formula  space group  system  theory  result
LiSrAgC4  P1, #1  -  HSE06  theoretical band gap 3.7 eV
Ta3ReB4  Immm, #71  -  PBE  volume 12 Å³/atom
Ti6O  P-31c, #163  -  PBE  formation energy -0.8 eV/atom
Mg3Al3N5  R3m  -  HSE06  magnetic moment 0.0 μB/atom
RhPdPtSi  C2/m, #12  NM calculation  r2SCAN  theoretical band gap 0.0 eV
Rb2PtH6  Fm-3m  -  r2SCAN  theoretical band gap 4.4 eV
TlMnCl4  R-3, #148  -  r2SCAN+U+rVV10  theoretical least direct gap 1.06 eV
SrPdTl2  Cmcm, #63  -  r2SCAN  magnetic moment 0.0 μB/atom
CsVCl3  P63/mmc, #194  -  r2SCAN+rVV10  density 3.64 g/cm³; cohesive energy 4.03 eV/atom
CaPtIn4  Cmcm, #63  -  r2SCAN  density 8.14 g/cm³; energy above competing phases 7 meV/atom; cohesive energy 3.49 eV/atom; states at Fermi level 0.30 per eV per atom
NpIr2Ge2  P21/m, #11  -  r2SCAN  density 14.09 g/cm³; energy above competing phases -54 meV/atom; cohesive energy 6.01 eV/atom; states at Fermi level 0.52 per eV per atom
CsCl-type RhBe  -  -  PBE  volume 11 Å³/atom